Compound, Symmetry, Method, Result
PaLiCsS₃, "Cmcm, no. 63", r²SCAN+rVV10 shifted to the HSE06 gap, refractive index for 589 nm light polarised parallel to the a-axis 2.27; refractive index n along [010] at λ = 589 nm 2.08; index of refraction along c at a wavelength of 589 nm 2.22
CaZn₂O₁₀P₂, "C2/c, no. 15", r²SCAN shifted to the HSE06 gap, "principal index of refraction at λ = 589 nm with vibration direction 32° from c 1.58; n (λ = 589 nm, E at 51° to a) 1.61; refractive index n along [010] at λ = 589 nm 1.61"